First-principles data

Crystal, Space group, Case, Method, Remark, Computed E_gap [eV], experiment
GaBSb2, R3m, "(11-20) surface, 6.1 Å film", DFT-PBE, doubtful: the gap is so narrow that the bands may be crossed or inverted, 0.0, -
beta-Si₃N₄, -, "(0001) slab, 5.8 Å film", PBEsol+D3(BJ), -, 2.3, bulk Si3N4 (amorphous): band gap = 5.0 eV (approximate value)
AlN, -, "(11-20) slab, 4.7 Å film", HSE06@PBE, -, 3.2, "bulk AlN (2H, P63mc): band gap = 6.2 eV (direct)"
tetragonal BaWO₄, -, -, PBE0@PBE, -, 7.1, -
anatase HfO₂, I4₁/amd, "(110) slab, 7.1 Å film", HSE06@PBE, -, 5.0, bulk HfO2 (phase not stated): band gap = 5.8 eV (approximate value)
YSb, -, "(001)-oriented slab, about 12 Å thick, with Lu for the outermost Y", DFT-PBE, -, 0.0, -
trigonal ScGe₂SbS₅, P3m1, "atomically thin sheet, 1 layer", DFT-r2SCAN, -, 0.9, -
orthorhombic V₂O₅, Pmmn, "(010) slab, 11.6 Å film", DFT-r2SCAN, -, 1.0, bulk V2O5 (Pmmn): band gap = 2.34 eV
monoclinic Ge₃SSeTe, Cm, -, DFT-PBEsol, -, 0.3, -
trigonal BiTeI, P3m1, "atomically thin sheet, 2 layers", PBE+D3(BJ), -, 1.2, "bulk BiTeI (P3m1): optical gap = 0.39 eV (295 K, absorption)"
trigonal K₃AgCrSeO₈, P3m1, -, HSEsol, -, 3.8, -
Cs₂SnI₆ double perovskite, -, "(111) slab, 13.3 Å film", HSE03, -, 0.9, -
chalcopyrite CuGaSe₂, -, "(110) slab, 5.9 Å film", DFT-PBE, -, 0.6, "bulk CuGaSe2 (chalcopyrite, I-42d): band gap = 1.7 eV"
monoclinic GeSn₂N₄, P2₁/m, -, DFT-HSE06, -, 1.9, -
monoclinic Ge₂STe, Cm, "(010) slab, 4.0 Å film", DFT-PBE, -, 1.0, -
orthorhombic Ga₃AsN₂, Cmc2₁, "(010) slab, 8.9 Å film", DFT (LDA), -, 1.2, -